Calculated properties

formula & space group & case & theory & remark & result \\
\hline
LuZnPTe & R-3m & - & vdW-DF-C09 & doubtful: it includes the strain energy of another functional's geometry & ΔEf -0.79 eV/atom \\
Ba2InSnP & P21/m & on the lattice of Ba2GaSnP & GGA-PBEsol & - & DOS near EF (about ±0.2 eV) 0.209 states/eV per atom \\
ordered CdS0.75Te0.25 & Pm & - & r²SCAN & - & ΔEf -0.73 eV/atom \\
Sn2Si5C & P3m1 & - & vdW-DF-cx & - & DOS near EF (about ±0.2 eV) 0.260 states/eV per atom \\